Task: estimate the r²SCAN result for NaBaYWO6 [No. 216].
Answer: V/N 14.3 A^3/atom

Q: What does MVS give for Hf6TeSe3 [Amm2] (+0.5% biaxial strain in the (001) plane)?
A: The calculated bandgap is 0.00 eV.